First-principles data

We ran HSE06 hybrid DFT on S_{i} in sinnerite (Cu6As4S9) (remark: further charges may be stable) and found that its charge-state transition level (0/2-) referenced to the VBM is 0.75 eV and its charge-state transition level (0/2-) under the CBM is 0.36 eV.

When B on C's site in C22H14 (space group P21) (site 2a at 0.18 0.66 0.23) is calculated with HSE06 hybrid DFT, the acceptor ionization energy (0/-) is 1.13 eV and the charge-state transition level (0/-) under the CBM is 1.83 eV.

We ran r²SCAN with HSE06 band edges on Li_{Zn} in Zn4SeS3 (space group P-43m) (remark: further charges may be stable) and found that its acceptor ionization energy (0/-) is 0.36 eV and its charge-state transition level (0/-) under the CBM is 2.67 eV.

We ran r²SCAN+rVV10 with HSE06 band edges on Cd_{Te} in CdMgTe2 (space group Pmn2_1) (Wyck. 2a, frac. coords. 0 0.08 0.37) (remark: further charges may be stable) and found that its charge-state transition level (2+/0) referenced to the VBM is 1.20 eV, its charge-state transition level (2+/0) under the CBM is 1.15 eV, its acceptor ionization energy (0/-) is 1.99 eV and its charge-state transition level (0/-) under the CBM is 0.36 eV.

When Ge_{i} in spinel Ge3N4 is calculated with HSE06 hybrid DFT (remark: further charges may be stable), the charge-state transition level (4+/2+) referenced to the VBM is 1.53 eV, the charge-state transition level (4+/2+) under the CBM is 1.91 eV, the charge-state transition level (2+/0) referenced to the VBM is 2.78 eV and the charge-state transition level (2+/0) under the CBM is 0.66 eV.

We ran r²SCAN+rVV10 with HSE06 band edges on N_{Te} in ScSiTe3 (space group P-31m) and found that its acceptor ionization energy (0/-) is 0.05 eV and its charge-state transition level (0/-) under the CBM is 1.19 eV.

When the N_{O}-Lu_{Hf} associate in monoclinic HfO2 (space group P2_1/c) is calculated with HSE06 hybrid DFT (remark: the host may rearrange around Lu_Hf–N_O(+4); the host may rearrange around Lu_Hf–N_O(+3)), the charge-state transition level (4+/3+) referenced to the VBM is 0.70 eV and the charge-state transition level (4+/3+) under the CBM is 4.99 eV.

We ran HSE06 hybrid DFT on Al_{Ti} in TiHfBa2O6 (space group P4mm) and found that its charge-state transition level (+/-) referenced to the VBM is 0.81 eV and its charge-state transition level (+/-) under the CBM is 3.25 eV.